Calculated properties

Within optB88-vdW//rev-vdW-DF2, the reaction HfH(cyclo[CCHCHCHCH])Cp(NH)* → HfH(cyclo[CCHCHCHCH])(NH)* + (Cp)* on Hf/N-terminated HfN(100) (remark: the same calculation in rev-vdW-DF2 missed its lab check; the saddle has no imaginary mode on a rigid slab; the barrier may be too low, as DFT didn't follow the whole path) is found to have a reaction barrier measured from the adsorbed reactant of 0.90 eV. the reaction Al(CH3)* → Al* + CH3* on Al/Rh-terminated RhAl(110) precovered with 4.0 Cl per nm² (1.01 nm² cell) was studied in r²SCAN+rVV10//rev-vdW-DF2 (remark: the same calculation in rev-vdW-DF2 missed its lab check on clean surfaces' barriers; the barrier may be too high, as the path starts above the reactants' lowest state), where its reaction barrier measured from the adsorbed reactant equals 1.98 eV and its change in apparent activation energy relative to the clean surface, both measured from the gas phase equals 0.64 eV. Within RPBE//rev-vdW-DF2, loss of one H atom from adsorbed AlHI to the surface, forming AlI* and H*, on Al-terminated NiAl(100) is found to have a reaction barrier measured from the adsorbed reactant of 0.34 eV. Within rev-vdW-DF2, the surface reaction cyclo[CCH(O)CH2CH2CCHCHCH2](ads) → cyclo[CCH(O)CH2CH2CCHCHCH](ads) + H(ads) on Rh(100) (remark: this method missed its lab check) is found to have a reaction barrier measured from the adsorbed reactant of 0.53 eV. Within r²SCAN+rVV10//rev-vdW-DF2, loss of one H atom from adsorbed CH3OH to the surface, forming CH3O* and H*, on Al-terminated Ni2Al3(10-11) (remark: the same calculation in rev-vdW-DF2 missed its lab check) is found to have a reaction barrier measured from the adsorbed reactant of 0.35 eV and an apparent activation barrier, referenced to the gas-phase reactant of -0.67 eV. the reaction Al(EtCp)(CH3)2* → Al(CH3)2* + (EtCp)* on Al/Co-terminated CoAl(110) was studied in r²SCAN+rVV10//rev-vdW-DF2 (remark: the same calculation in rev-vdW-DF2 missed its lab check; an adsorbate's ring lies on the surface, and has nearly left its metal; the energy of spin polarization is rev-vdW-DF2's; only an estimate, as no saddle converged; the slab's lower magnetic state isn't used), where its reaction barrier measured from the adsorbed reactant equals 0.33 eV. Within optB88-vdW//rev-vdW-DF2, the surface reaction SiCl4(a) → SiCl3(a) + Cl(a) on the Si termination of TaSi2(10-12) in the presence of 11.8 preadsorbed Si atoms per nm² (in-plane cell area 1.53 nm²) (remark: the same calculation in rev-vdW-DF2 missed its lab check on clean surfaces' barriers; DFT didn't follow the whole path) is found to have a reaction barrier measured from the adsorbed reactant of 0.57 eV and an apparent activation barrier, referenced to the gas-phase reactant of -0.04 eV. Within RPBE//rev-vdW-DF2, the reaction CoCp(CO)2* → Co(cyclo[CCHCHCHCH])(CO)2* + H* on Co/Si-terminated CoSi(100) precovered with 14.1 Si per nm² (in-plane cell area 1.56 nm²) (remark: the surface itself rearranges; the barrier may be too high, as the path starts above the reactants' lowest state; the reactant is unbound in this method, so this means little) is found to have a reaction barrier measured from the adsorbed reactant of 0.95 eV. the reaction CH3CH2I* → CH3CHI* + H* on Ru(0001) precovered with 3.1 Me-amd per nm² (1.59 nm² cell, Me-amd: N,N'-dimethylacetamidinate) was studied in optB88-vdW//rev-vdW-DF2 (remark: the same calculation in rev-vdW-DF2 missed its lab check on clean surfaces' barriers; the barrier may be too high, as the path starts above the reactants' lowest state; further bonds break past the saddle), where its reaction barrier measured from the adsorbed reactant equals 1.80 eV, its reverse activation barrier from the separately adsorbed products equals 0.31 eV and its apparent activation barrier, referenced to the gas-phase reactant equals 1.18 eV. Within optB88-vdW//rev-vdW-DF2, the reaction Co(tmeda)Cl2* → Co(tmeda)Cl* + Cl* on Si-terminated CoSi2(111) precovered with 8.1 Cl per nm² (1.49 nm² cell, tmeda: tetramethylethylenediamine) (remark: the same calculation in rev-vdW-DF2 missed its lab check on clean surfaces' barriers; the surface itself rearranges; the barrier may be far too high, as the path may not begin at the reactant's lowest pose; only an estimate, as no saddle converged) is found to have a reaction barrier measured from the adsorbed reactant of 1.98 eV. Within RPBE//rev-vdW-DF2, the dissociation of adsorbed H2O2 into adsorbed OOH and H on Pt(111) is found to have a reaction barrier measured from the adsorbed reactant of 0.76 eV and an apparent activation barrier, referenced to the gas-phase reactant of 0.81 eV. the surface reaction Ru(C6H6)* ⟶ Ru* + C6H6* over Al-terminated RuAl (100) bearing 9.3 Al per nm² of precoverage (in-plane cell area 1.07 nm²) was studied in r²SCAN+rVV10//rev-vdW-DF2 (remark: the same calculation in rev-vdW-DF2 missed its lab check on clean surfaces' barriers; only an estimate, as no saddle converged), where its reaction barrier measured from the adsorbed reactant equals 1.59 eV and its reverse activation barrier from the separately adsorbed products equals 0.21 eV. Within r²SCAN+rVV10//rev-vdW-DF2, the decomposition of Ti(CH3)Cl3* into Ti(CH2)Cl3* and H* over Si-terminated C54 TiSi2(111) with CH3 preadsorbed at 8.8 × 10¹⁴ cm⁻² (in-plane cell area 1.36 nm²) (remark: the same calculation in rev-vdW-DF2 missed its lab check on clean surfaces' barriers; the surface itself rearranges; an adsorbed state may be short-lived; it may split as it lands; the layer rearranges into a higher form than its reference, and a lower one may exist; may include a further rebuilding of the surface) is found to have a reaction barrier measured from the adsorbed reactant of 2.06 eV. the reaction Mo(CH2CHCH2)Cp(CO)2* → Mo(CH2CHCH2)Cp(CO)* + CO* on Mo(110) precovered with 4.6 NH per nm² (in-plane cell area 1.75 nm²) was studied in r²SCAN+rVV10//rev-vdW-DF2 (remark: the same calculation in rev-vdW-DF2 missed its lab check on clean surfaces' barriers; the barrier may be too high, as the path starts above the reactants' lowest state), where its reaction barrier measured from the adsorbed reactant equals 0.72 eV, its apparent activation barrier, referenced to the gas-phase reactant equals -4.53 eV and its change in apparent activation energy relative to the clean surface, both measured from the gas phase equals 0.80 eV. the elementary step SiHCl3* → SiCl3* + H* on the Si termination of tetragonal MoSi2(112) at 19.4 nm⁻² Mo precoverage (in-plane cell area 1.24 nm²) was studied in rev-vdW-DF2 (remark: this method missed its lab check on clean surfaces' barriers; an adsorbed state may be short-lived; it may split as it lands; the path may rise further; only an estimate, as no saddle converged; further bonds break past the saddle), where its reaction barrier measured from the adsorbed reactant equals 0.28 eV. the surface reaction SiBrN(CH3)2_ads → N(CH3)2_ads + SiBr_ads on Mo5Si3(110), Si termination was studied in optB88-vdW//rev-vdW-DF2 (remark: the same calculation in rev-vdW-DF2 missed its lab check), where its reaction barrier measured from the adsorbed reactant equals 0.93 eV. the reaction Ir(C2H4)2(acac)* → Ir(C2H4)(acac)* + C2H4* on Ir(100) (acac: acetylacetonate) was studied in optB88-vdW//rev-vdW-DF2 (remark: the same calculation in rev-vdW-DF2 missed its lab check; it probably has a faster way to split), where its reaction barrier measured from the adsorbed reactant equals 0.15 eV and its apparent activation barrier, referenced to the gas-phase reactant equals -3.31 eV. Within optB88-vdW//rev-vdW-DF2, the SiH2I2* → SiH2I* + I* elementary reaction on Si-terminated PtSi ((011) facet, axes b < a < c) with an F precoverage of 5.1 per nm² (in-plane cell area 1.58 nm²) (remark: the same calculation in rev-vdW-DF2 missed its lab check on clean surfaces' barriers; it may split as it lands; the barrier may be too high, as the path starts above the reactants' lowest state; the surface itself rearranges; the layer rearranges into a higher form than its reference, and a lower one may exist) is found to have a reaction barrier measured from the adsorbed reactant of 1.02 eV. the reaction AlH(hfac)* → AlH* + hfac* on Al/Cu-terminated θ-CuAl2(101) (hfac: hexafluoroacetylacetonate) was studied in r²SCAN+rVV10//rev-vdW-DF2 (remark: the same calculation in rev-vdW-DF2 missed its lab check; the saddle has no imaginary mode on a rigid slab), where its reaction barrier measured from the adsorbed reactant equals 1.43 eV. Within r²SCAN+rVV10//rev-vdW-DF2, the surface reaction Al(CH3)2ClI* → Al(CH3)2I* + Cl* over η2-CuAl(001) (Al/Cu termination, b < c < a setting) (remark: the same calculation in rev-vdW-DF2 missed its lab check) is found to have a reaction barrier measured from the adsorbed reactant of 0.67 eV. Within r²SCAN+rVV10//rev-vdW-DF2, the reaction Zr(CH3O)(MeCp)* → Zr(MeCp)* + CH3O* on Al-terminated D023-ZrAl3(110) (remark: the same calculation in rev-vdW-DF2 missed its lab check) is found to have a reaction barrier measured from the adsorbed reactant of 0.93 eV. Within optB88-vdW//rev-vdW-DF2, SiF3N(CH3)2* → N(CH3)2* + SiF3* on the Ni/Si-terminated NiSi(010) surface (b < a < c) (remark: the same calculation in rev-vdW-DF2 missed its lab check) is found to have a reaction barrier measured from the adsorbed reactant of 0.26 eV and an apparent activation barrier, referenced to the gas-phase reactant of -0.37 eV. scission of Si3H8* into SiH3SiH2* and SiH3* on Si-terminated WSi2 (112) in its tetragonal form, precovered with 4.8 CH3 per nm² (in-plane cell area 1.24 nm²) was studied in r²SCAN+rVV10//rev-vdW-DF2 (remark: the same calculation in rev-vdW-DF2 missed its lab check on clean surfaces' barriers; the barrier may be too high, as the path starts above the reactants' lowest state; the layer rearranges into a higher form than its reference, and a lower one may exist; DFT didn't follow the whole path), where its reaction barrier measured from the adsorbed reactant equals 1.80 eV, its apparent activation barrier, referenced to the gas-phase reactant equals 1.42 eV and its change in apparent activation energy relative to the clean surface, both measured from the gas phase equals 1.50 eV. Within r²SCAN+rVV10//rev-vdW-DF2, the dissociation of adsorbed SiHCl3 into adsorbed SiCl3 and H on Cu(111) (remark: the same calculation in rev-vdW-DF2 missed its lab check) is found to have a reaction barrier measured from the adsorbed reactant of 0.17 eV and an apparent activation barrier, referenced to the gas-phase reactant of -0.33 eV.